- rhombohedral AgAu₃Ga₄O₈ (R3̄m, No. 166): MACE-MPA-0 (machine-learned potential) lowest zone-center optical phonon frequency (negative if imaginary) 60.05 cm^-1